Calculated properties

We ran r2SCAN on wurtzite-type AlN with scandium substituted on 8.33% of the cation sites (zero pressure, one Al44Sc4N48 SQS, single-domain state) and found that its piezoelectric stress constant e33 is 1.69 C/m², its piezoelectric stress constant e31 is -0.62 C/m², its piezoelectric stress constant e15 is -0.28 C/m² and its effective thin-film piezoelectric coefficient e31,f is -1.21 C/m².
When Mg-doped polar orthorhombic HfO2 (Pca2₁) with Mg on 6.25% of cation sites and charge-compensating vacancies on 3.12% of O sites ((111) thin film under +2% epitaxial strain, equal biaxial, one Hf30Mg2O62 SQS supercell, single-domain, Cartesian 1 along the longest lattice vector of the polar cell, 3 along +P with fluorite as the zero of polarization) is calculated with r2SCAN+rVV10 (remark: not checked against measurements), the piezoelectric stress constant e33 is -0.77 C/m², the piezoelectric stress constant e31 is -1.12 C/m², the piezoelectric stress constant e32 is -1.16 C/m², the piezoelectric stress constant e15 is 0.02 C/m² and the piezoelectric stress constant e24 is 0.74 C/m².
When wurtzite Al0.67Sc0.33N with Zn on 2.08% of the cation sites and Ti on 2.08% of the cation sites (stress-free, one quasi-random Al30Sc16TiZnN48 cell, single domain) is calculated with LDA (remark: not checked against measurements), the piezoelectric stress constant e33 is 3.04 C/m², the piezoelectric stress constant e31 is -0.81 C/m², the piezoelectric stress constant e15 is -0.25 C/m² and the effective thin-film piezoelectric coefficient e31,f is -3.23 C/m².
We ran r2SCAN+rVV10 on wurtzite GaN with Y on 16.7% of the cation sites ((0001) film at -3% biaxial strain, one quasi-random Ga40Y8N48 cell, single domain) (remark: not checked against measurements) and found that its piezoelectric stress constant e33 is 0.68 C/m², its piezoelectric stress constant e31 is -0.74 C/m², its piezoelectric stress constant e15 is -0.59 C/m² and its effective thin-film piezoelectric coefficient e31,f is -0.99 C/m².
When polar orthorhombic (Pca21) HfO2 with Sc on 6.25% of the cation sites and compensating vacancies on 1.56% of the O sites ((001) film at 0% biaxial strain, one quasi-random Hf30Sc2O63 cell, single domain, axis 1 the long one and 3 along the polarization as counted from fluorite) is calculated with r2SCAN+rVV10 (remark: not checked against measurements), the piezoelectric stress constant e33 is -1.25 C/m², the piezoelectric stress constant e31 is -1.36 C/m², the piezoelectric stress constant e32 is -1.34 C/m², the piezoelectric stress constant e15 is -0.20 C/m² and the piezoelectric stress constant e24 is 0.61 C/m².
When wurtzite GaN with Gd on 33.3% of the cation sites ((0001) film at +1% biaxial strain, one quasi-random Ga32Gd16N48 cell, single domain) is calculated with r2SCAN (remark: not checked against measurements), the piezoelectric stress constant e33 is 1.72 C/m², the piezoelectric stress constant e31 is -0.58 C/m², the piezoelectric stress constant e15 is -0.28 C/m² and the effective thin-film piezoelectric coefficient e31,f is -1.45 C/m².
We ran PBEsol on beryllium- and titanium-codoped wurtzite GaN, with 8.33% and 8.33% of cation sites occupied, respectively (zero pressure, one Ga40Be4Ti4N48 SQS, single-domain state) (remark: not checked against measurements) and found that its piezoelectric stress constant e33 is 0.76 C/m², its piezoelectric stress constant e31 is -0.36 C/m², its piezoelectric stress constant e15 is -0.22 C/m² and its effective thin-film piezoelectric coefficient e31,f is -0.58 C/m².
When polar Pca2₁ Hf0.5Zr0.5O2 with cation-site fractions of 12.5% In and 12.5% Nb (zero stress, single Hf12Zr12In4Nb4O64 SQS, single domain, axis 1 ∥ long axis, axis 3 ∥ P (fluorite reference)) is calculated with PBEsol (remark: not checked against measurements), the piezoelectric stress constant e33 is -1.68 C/m², the piezoelectric stress constant e31 is -2.50 C/m², the piezoelectric stress constant e32 is -1.79 C/m², the piezoelectric stress constant e15 is -0.39 C/m² and the piezoelectric stress constant e24 is 0.73 C/m².
We ran r2SCAN+rVV10 on polar Pca2₁ HfO2 with cation-site fractions of 6.25% Al and 6.25% V (zero stress, single Hf28Al2V2O64 SQS, single domain, axis 1 ∥ long axis, axis 3 ∥ P (fluorite reference)) (remark: not checked against measurements) and found that its piezoelectric stress constant e33 is -1.79 C/m², its piezoelectric stress constant e31 is -2.68 C/m², its piezoelectric stress constant e32 is -1.55 C/m², its piezoelectric stress constant e15 is -0.55 C/m² and its piezoelectric stress constant e24 is 0.78 C/m².
When polar orthorhombic (Pca21) HfO2 with Te on 12.5% of the cation sites (zero stress, single Hf28Te4O64 SQS, single domain, axis 1 ∥ long axis, axis 3 ∥ P (fluorite reference)) is calculated with r2SCAN+rVV10 (remark: not checked against measurements; functionals disagree widely), the piezoelectric stress constant e33 is -0.78 C/m².
We ran r2SCAN on polar orthorhombic (Pca21) Hf0.5Zr0.5O2 with Ga on 6.25% of the cation sites and F on 3.12% of the anion sites (stress-free, one quasi-random Hf15Zr15Ga2O62F2 cell, single domain, axis 1 the long one and 3 along the polarization as counted from fluorite) (remark: not checked against measurements) and found that its piezoelectric stress constant e33 is -1.47 C/m², its piezoelectric stress constant e31 is -2.38 C/m², its piezoelectric stress constant e32 is -1.69 C/m², its piezoelectric stress constant e15 is -0.51 C/m² and its piezoelectric stress constant e24 is 0.73 C/m².
We ran r2SCAN+rVV10 on polar orthorhombic (Pca21) Hf0.5Zr0.5O2 with Ge on 6.25% of the cation sites ((001) thin film under +1% epitaxial strain, equal biaxial, one Hf15Zr15Ge2O64 SQS supercell, single-domain, Cartesian 1 along the longest lattice vector of the polar cell, 3 along +P with fluorite as the zero of polarization) (remark: not checked against measurements) and found that its piezoelectric stress constant e33 is -2.06 C/m², its piezoelectric stress constant e31 is -2.92 C/m², its piezoelectric stress constant e32 is -1.86 C/m², its piezoelectric stress constant e15 is -0.57 C/m² and its piezoelectric stress constant e24 is 0.73 C/m².
When wurtzite-type GaN with yttrium substituted on 8.33% of the cation sites ((0001) film, -1% epitaxial strain, one Ga44Y4N48 SQS supercell, single-domain state) is calculated with PBEsol (remark: not checked against measurements), the piezoelectric stress constant e33 is 0.92 C/m², the piezoelectric stress constant e31 is -0.58 C/m², the piezoelectric stress constant e15 is -0.37 C/m² and the effective thin-film piezoelectric coefficient e31,f is -0.89 C/m².
We ran r2SCAN on wurtzite-type AlN with indium substituted on 8.33% of the cation sites ((0001) film, -3% epitaxial strain, one Al44In4N48 SQS supercell, single-domain state) (remark: not checked against measurements) and found that its piezoelectric stress constant e33 is 0.93 C/m², its piezoelectric stress constant e31 is -0.75 C/m², its piezoelectric stress constant e15 is -0.53 C/m² and its effective thin-film piezoelectric coefficient e31,f is -0.98 C/m².
We ran LDA on zinc- and zirconium-codoped wurtzite GaN, with 25% and 25% of cation sites occupied, respectively (zero pressure, one Ga24Zn12Zr12N48 SQS, single-domain state) (remark: not checked against measurements) and found that its piezoelectric stress constant e33 is 3.04 C/m², its piezoelectric stress constant e31 is -0.60 C/m², its piezoelectric stress constant e15 is -0.29 C/m² and its effective thin-film piezoelectric coefficient e31,f is -2.52 C/m².
When Y-doped polar orthorhombic Hf0.5Zr0.5O2 (Pca2₁) with Y on 6.25% of cation sites and charge-compensating vacancies on 1.56% of O sites ((001) thin film under +2% epitaxial strain, equal biaxial, one Hf15Zr15Y2O63 SQS supercell, single-domain, Cartesian 1 along the longest lattice vector of the polar cell, 3 along +P with fluorite as the zero of polarization) is calculated with r2SCAN+rVV10 (remark: not checked against measurements), the piezoelectric stress constant e33 is -1.99 C/m², the piezoelectric stress constant e31 is -2.60 C/m², the piezoelectric stress constant e32 is -1.86 C/m², the piezoelectric stress constant e15 is -0.49 C/m² and the piezoelectric stress constant e24 is 0.47 C/m².
We ran LDA on polar orthorhombic (Pca21) Hf0.5Zr0.5O2 with Ce on 6.25% of the cation sites ((111) thin film under -3% epitaxial strain, equal biaxial, one Hf15Zr15Ce2O64 SQS supercell, single-domain, Cartesian 1 along the longest lattice vector of the polar cell, 3 along +P with fluorite as the zero of polarization) (remark: not checked against measurements) and found that its piezoelectric stress constant e33 is -2.69 C/m², its piezoelectric stress constant e31 is -0.87 C/m², its piezoelectric stress constant e32 is -1.87 C/m², its piezoelectric stress constant e15 is 0.00 C/m² and its piezoelectric stress constant e24 is 0.90 C/m².
When Sc-doped polar orthorhombic ZrO2 (Pca2₁) with Sc on 6.25% of cation sites and charge-compensating vacancies on 1.56% of O sites ((111) thin film under +1% epitaxial strain, equal biaxial, one Zr30Sc2O63 SQS supercell, single-domain, Cartesian 1 along the longest lattice vector of the polar cell, 3 along +P with fluorite as the zero of polarization) is calculated with PBEsol (remark: not checked against measurements), the piezoelectric stress constant e33 is -1.19 C/m², the piezoelectric stress constant e31 is -1.59 C/m², the piezoelectric stress constant e32 is -1.69 C/m², the piezoelectric stress constant e15 is -0.26 C/m² and the piezoelectric stress constant e24 is 0.79 C/m².
We ran LDA on substoichiometric polar Pca2_1 HfO2 with uncompensated oxygen vacancies occupying 3.12% of the O sublattice (single-domain (001)-oriented film, -2% biaxial strain, Hf32O62 supercell, axis 1 along the long axis, axis 3 along the polarization referenced to fluorite) (remark: not checked against measurements) and found that its piezoelectric stress constant e33 is -1.25 C/m², its piezoelectric stress constant e31 is -0.74 C/m², its piezoelectric stress constant e32 is -1.44 C/m², its piezoelectric stress constant e15 is 0.03 C/m² and its piezoelectric stress constant e24 is 0.87 C/m².
We ran r2SCAN+rVV10 on polar orthorhombic (Pca21) ZrO2 with Y on 6.25% of the cation sites and Ta on 6.25% of the cation sites (stress-free, one quasi-random Zr28Y2Ta2O64 cell, single domain, axis 1 the long one and 3 along the polarization as counted from fluorite) (remark: not checked against measurements) and found that its piezoelectric stress constant e33 is -1.70 C/m², its piezoelectric stress constant e31 is -1.75 C/m², its piezoelectric stress constant e32 is -1.86 C/m², its piezoelectric stress constant e15 is -0.25 C/m² and its piezoelectric stress constant e24 is 0.76 C/m².
When wurtzite AlN with Ca on 4.17% of the cation sites and O on 4.17% of the anion sites (zero pressure, one Al46Ca2N46O2 SQS, single-domain state) is calculated with r2SCAN+rVV10 (remark: not checked against measurements), the piezoelectric stress constant e33 is 1.60 C/m², the piezoelectric stress constant e31 is -0.62 C/m², the piezoelectric stress constant e15 is -0.34 C/m² and the effective thin-film piezoelectric coefficient e31,f is -1.13 C/m².
When Ni-doped polar orthorhombic ZrO2 (Pca2₁) with Ni on 6.25% of cation sites and charge-compensating vacancies on 3.12% of O sites (zero stress, single Zr30Ni2O62 SQS, single domain, axis 1 ∥ long axis, axis 3 ∥ P (fluorite reference)) is calculated with r2SCAN+rVV10 (remark: not checked against measurements), the piezoelectric stress constant e33 is -0.79 C/m², the piezoelectric stress constant e31 is -0.30 C/m², the piezoelectric stress constant e32 is -1.41 C/m², the piezoelectric stress constant e15 is 0.00 C/m² and the piezoelectric stress constant e24 is 0.84 C/m².
When wurtzite Al0.67Sc0.33N with B on 16.7% of the cation sites ((0001) film at +2% biaxial strain, one quasi-random Al24Sc16B8N48 cell, single domain) is calculated with r2SCAN (remark: not checked against measurements), the piezoelectric stress constant e33 is 2.80 C/m², the piezoelectric stress constant e31 is -0.46 C/m², the piezoelectric stress constant e15 is -0.20 C/m² and the effective thin-film piezoelectric coefficient e31,f is -2.33 C/m².
We ran r2SCAN on wurtzite-type AlN with lutetium substituted on 33.3% of the cation sites ((0001) film, +3% epitaxial strain, one Al32Lu16N48 SQS supercell, single-domain state) (remark: not checked against measurements) and found that its piezoelectric stress constant e33 is 2.85 C/m², its piezoelectric stress constant e31 is -0.63 C/m², its piezoelectric stress constant e15 is -0.10 C/m² and its effective thin-film piezoelectric coefficient e31,f is -2.44 C/m².